Computed values

At the DFT (r2SCAN) level, the recoil ejection of TiO from the surface of TiN(100) with each replaced N exchanged for 2 O, 8.4 per nm², starting from the bare surface (whole-group outward normal kick of TiO (shared ligands counted), surface bonds 3 Ti-O + 1 O-Ti, Ti depth 0.61 Å below the highest atom, 0.71 nm² cell at 0 K) shows a mean partial charge from Bader analysis on the titanium attached to it before momentum transfer of 1.98 e.